Mn3Pt7 (space group C2/m); r2SCAN; G: 84.8 GPa; Young's modulus E: 224 GPa; lateral contraction ratio ν: 0.32; mass density: 17 g/cc; inverse volume compressibility: 211 GPa; universal anisotropic index: 0.53
C6H8N10O10 (space group P-1); r²SCAN+rVV10; G: 11.9 GPa; Young's modulus E: 30.4 GPa; lateral contraction ratio ν: 0.28; mass density: 1.92 g/cc; inverse volume compressibility: 18.9 GPa; universal anisotropic index: 3.0
Sc2Ni3P4 (space group P-4m2); r2SCAN; G: 84.0 GPa; Young's modulus E: 213 GPa; lateral contraction ratio ν: 0.27; mass density: 5.18 g/cc; inverse volume compressibility: 153 GPa; universal anisotropic index: 0.16
CdSiN2 (space group Pna21); r2SCAN; G: 96.8 GPa; Young's modulus E: 248 GPa; lateral contraction ratio ν: 0.28; mass density: 5.90 g/cc; inverse volume compressibility: 190 GPa; universal anisotropic index: 0.26